Simulation summary

HfSiO$_{4}$ [I4$_{1}$/amd, #141], Si$_{Hf}$-Y$_{Hf}$ associate, charge state -1, Cs symmetry by r2SCAN => average Si–O bond length (4 bonds of the defect Si, 96-site supercell, single k-point) 1.765 Å, net integrated spin magnetization 0 μB
rutile GeO$_{2}$ [P4$_{2}$/mnm, #136], Sb$_{Ge}$-Si$_{Ge}$ associate, q = +1, C2v by r2SCAN => average distance between the defect Si atom and 4 neighboring O atoms 1.785 Å, net integrated spin magnetization 0 μB
β-Ga$_{2}$O$_{3}$, Si$_{Ga}$-Zn$_{Ga}$ associate, defect charge 0, Ga site with CN = 4, C1 point symmetry by r2SCAN => average distance between the defect Si atom and 4 neighboring O atoms 1.650 Å, net integrated spin magnetization 0 μB
monoclinic ZrO$_{2}$, Al$_{Zr}$-Si$_{Zr}$ associate, defect charge -1, C1 point symmetry by HSE06 at r2SCAN's lattice => average Si–O bond length (4 bonds of the defect Si, 72-site supercell, single k-point) 1.651 Å, average Al–O bond length (2 bonds of the defect Al, 72-site supercell, single k-point) 1.890 Å
A-La$_{2}$O$_{3}$, point defect Si$_{La}$, almost C_3v-symmetric defect with charge +1 by r2SCAN => average distance between the defect Si atom and 4 neighboring O atoms 1.656 Å, net integrated spin magnetization 0 μB